First-principles data

At the PBEsol level, I atom adsorption on the (100) surface of Cu [Fm$\bar{3}$m] (unreconstructed, with the step along [011], on the vicinal (9 -1 1) surface with terraces 11.4 Å wide, one I per 7.6 Å of step, with I at the step, bonded to 2 Cu of the terrace, 1 Cu of the step's edge and 2 Cu of the step's foot) (remark: converged only to about 0.04 eV) shows a change in the work function from the clean surface's of -0.09 eV.